Formula & System & Method & Remark & Result \\
\hline
polar orthorhombic hafnia & Co hopping between interstitial positions, q=0, unpaired electrons: 1 & CCSD(T) embedded in RPA+ & The program warned of embedding_open_shell_cut; this method missed its lab check & [0 0 1] migration barrier 1.58 eV \\
4H-silicon carbide & Hf hopping between interstitial positions, q=+4 & RPA+ on HSE06's orbitals & this method missed its lab check & energy barrier for diffusion within the (0 0 1) plane 2.14 eV \\